At the r²SCAN level, ordered Ga<sub>0.5</sub>Al<sub>0.5</sub>As (space group R3m) shows an electronic dielectric permittivity ε<sub>el</sub> (r2SCAN meta-GGA) of 9.75. According to r²SCAN, cubic perovskite CsSnCl<sub>3</sub> has an electronic dielectric permittivity ε<sub>el</sub> (r2SCAN meta-GGA) of 5.20. At the r²SCAN level, Li<sub>4</sub>Pt<sub>5</sub>O<sub>12</sub> (space group C2/c) shows an electronic dielectric permittivity ε<sub>el</sub> (r2SCAN meta-GGA) of 5.37. According to r²SCAN, TeO<sub>3</sub> (space group R-3c) has an electronic dielectric permittivity ε<sub>el</sub> (r2SCAN meta-GGA) of 4.54. According to r²SCAN, BaB<sub>2</sub>O<sub>4</sub> (space group R3c) has an electronic dielectric permittivity ε<sub>el</sub> (r2SCAN meta-GGA) of 2.69. At the r²SCAN level, CaZn<sub>2</sub>N<sub>2</sub> (space group P-3m1) shows an electronic dielectric permittivity ε<sub>el</sub> (r2SCAN meta-GGA) of 6.97. According to r²SCAN, rock-salt PbSe has an electronic dielectric permittivity ε<sub>el</sub> (r2SCAN meta-GGA) of 17.59. In the lab, it shows an electronic permittivity of 25.2 (NaCl type, 77 K). According to r²SCAN, Sr2YTaO6 (space group P21/c) has an electronic dielectric permittivity ε<sub>el</sub> (r2SCAN meta-GGA) of 4.04.